Computed values

When MgZrPdAl in F-43m is calculated with MS2, the average volume per atom is 18 Å3/atom.
When orthorhombic ordered HgSe0.75S0.25 in Amm2 (-4.5% axial strain in the [010] direction) is calculated with AM05, the calculated E_gap is 0.0 eV.
When rhombohedral Mg2NF in R-3m is calculated with PET-MAD-S 1.6 (machine-learned potential), the formation energy per atom is -2.0 eV per atom.
When orthorhombic ordered Hf0.5Ti0.5Ge2 in Amm2 (-1.2% equibiaxial strain in (001)) is calculated with HSE, the N(E) within ~0.2 eV of EF is 0.255 states/eV per atom, the E_strain is 4.138 meV atom⁻¹ and the mean in-plane stress σ∥ (positive = tensile) is -3.352 GPa.